{"compound": "the reaction SiCl4* → SiCl3* + Cl* on Si-terminated Mo3Si(110) precovered with 8.9 C per nm²", "system": "1.35 nm² cell", "method": "RPBE//rev-vdW-DF2", "remark": "not checked against measurements; the surface itself rearranges; an adsorbed state may be short-lived; may include a further rebuilding of the surface", "reaction energy E_rxn, non-interacting separate adsorbates [eV]": -1.11}
{"compound": "Ru(10-10) + 1.1 F nm⁻² (terrace)", "system": "etch step *RuF4 + *F → RuF5(g) (the Ru is an adatom, and takes F from the terrace), 0.92 nm² cell", "method": "rev-vdW-DF2//r²SCAN+rVV10", "remark": "not checked against measurements; its electronic state is in doubt; other bonds change too; r2SCAN+rVV10's magnetism here may be an artefact; the open-shell product is less sure", "energy of reaction with the products at infinite separation [eV]": 6.06, "product desorption energy [eV]": 6.04, "product desorption energy from the most stable adsorption geometry found [eV]": 5.71}
{"compound": "reaction Si2H6* + Cl* → SiH3SiH2* + HCl* on Rh(211) precovered with 5.6 Cl per nm²", "system": "1.07 nm² cell", "method": "r²SCAN+rVV10//rev-vdW-DF2", "remark": "not checked against measurements; an adsorbed state may be short-lived; only a state on top of the layer, and a chemisorbed one may have been missed; it may split as it lands; a bond is so stretched that an adsorbate may be little more than its pieces; the slab's lower magnetic state isn't used", "reaction energy E_rxn, non-interacting separate adsorbates [eV]": -1.86}
{"compound": "fluorinated rutile-phase GeO2(110) carrying 5.6 on-top F and 5.6 bridging F per nm²", "system": "etch step *GeF2 + *O + HF(g) + H2O(g) → *GeF2-F + *O-H + H2O(g) (HF splitting its H-F bond over GeF2 and O, with H2O as the proton's relay), at a site with one Ge that starts bonded to O at 1.84, O at 1.84, O at 1.86, O at 1.86, F at 1.92 and F at 1.92 Å, 1.07 nm² cell", "method": "rev-vdW-DF2//r²SCAN+rVV10", "remark": "not checked against measurements; other bonds change too; sensitive to the slab's thickness", "reaction energy from separated reactants to separated products [eV]": 1.54}